First-principles data

Compound, System, Theory, Remark, Binding energy (positive if they attract) (Ca_Hf(0) + H_i(+1) → Ca_Hf–H_i(+1)) [eV]
monoclinic hafnium(IV) oxide, H interstitial defect neighboring a Ca-for-Hf substitution (H_i–Ca_Hf), r2SCAN, the host may rearrange around Ca_Hf–H_i(+1); the host may rearrange around Ca_Hf(0), 0.21